formula, symmetry, theory, direct-transition absorption onset at α = 1 × 10⁴ cm⁻¹ [eV], computed absorption onset relative to the band gap [eV], direct-transition absorption onset at α = 10 × 10⁴ cm⁻¹ [eV], "linear absorption coefficient (direct transitions, 589 nm) [per μm]", ideal solar conversion efficiency of a 0.5 micron thick PV cell without phonon-assisted absorption [%]
rhombohedral RbLiTl2Cl8, "R32, #155", r2SCAN+rVV10 shifted to the HSE06 gap, 3.56, 0.12, 3.84, 0.00, 1.0
trigonal CdNi(SO4)2, "P-3m1, #164", r2SCAN+U shifted to the HSE06 gap, 5.49, 0.33, 5.76, 0.00, 0.0